Calculated properties

r2SCAN predicts that tetragonal Ag5Au4Zn4 [I4/m] has a ratio of absorption cross-section to particle volume for a small sphere suspended in water at wavelengths of 400 to 700 nm of 23 μm²/μm³ and a ratio of absorption cross-section to particle volume for a small sphere suspended in water at wavelengths of 700 to 1350 nm of 1.3 μm²/μm³.

r2SCAN predicts that TiMnCoPt [F-43m] has a ratio of absorption cross-section to particle volume for a small sphere suspended in water at wavelengths of 400 to 700 nm of 8.8 μm²/μm³ and a ratio of absorption cross-section to particle volume for a small sphere suspended in water at wavelengths of 700 to 1350 nm of 4.0 μm²/μm³.